DFT results

monoclinic RhTa (P2₁/m) | HSE06 | energy of formation: -0.64 eV/atom
trigonal Zn₅CaO₆ (P3m1) | PBEsol+D3 (remark: doubtful: it includes the strain energy of another functional's geometry) | energy of formation: -1.66 eV/atom
rhombohedral In₂AgNi₂Co₃ (R3m) | optB88-vdW (remark: doubtful: it includes the strain energy of another functional's geometry) | energy of formation: 0.31 eV/atom
rhombohedral PtRuSr₈O₁₂ (R-3) | MACE-MPA-0 (machine-learned potential) | energy of formation: -2.43 eV/atom
trigonal Na₃ClBr₂ (P-3m1) | r²SCAN | energy of formation: -1.96 eV/atom
monoclinic Sn₂AuSb₃ (Cm) | r²SCAN (remark: doubtful: it includes the strain energy of another functional's geometry) | energy of formation: 0.01 eV/atom
Y2SnC (P63/mmc) | PET-OMat-S (machine-learned potential) | energy of formation: -0.60 eV/atom
rhombohedral V₂NbC₂ (R-3m) | r²SCAN | energy of formation: -0.62 eV/atom
orthorhombic BAl₄AsSb₄ (Imm2) | r²SCAN | energy of formation: -0.06 eV/atom
In2GaTeSe2 (Cm) | r²SCAN+D3(BJ) | energy of formation: -0.57 eV/atom
tetragonal Pt₃Nb (I4/mmm) | PBEsol | energy of formation: -0.68 eV/atom
tetragonal Ga₂Co₂La (P4/nmm) | r²SCAN | energy of formation: -0.28 eV/atom